Crystal	Space group	Functional	Result
Ti7Mo	P4/mmm	LDA	computed band gap 0.00 eV
In2Ga4Te3SSe2	Cm	rev-vdW-DF2	mean electron mass 0.24 m_e
intermetallic TiNb2Mn3	P4/mmm	HSE06	computed band gap 0.00 eV
intermetallic LaRuIn5	P4/mmm	r²SCAN	resistivity from phonons at 300 K (in the basal plane) 18.33 μΩ cm; resistivity from phonons at 300 K (along c) 22.15 μΩ cm; electron-phonon coupling constant λ 0.299; electrons' mean free path at 300 K 9.634 nm